ωB97X-D3(BJ) run on gas-phase ligand exchange Al(CH3CH(CH3)O)(CH3)2 + In(CH3)3 → Al(CH3)3 + In(CH3CH(CH3)O)(CH3)2 finished: Al–O interatomic distance for the bond that reacts in the first reactant = 1.70 angstrom, Al-O Mayer BO (reacting bond, reactant 1) = 1.14, net charge on the Al atom in reactant 1 by Hirshfeld partitioning = 0.61 e, reacting In-C bond distance in reactant 2 = 2.15 angstrom, second-reactant Mayer bond order for the In–C bond that undergoes reaction = 1.03, Hirshfeld (stockholder) charge of indium in the second reactant = 0.60 e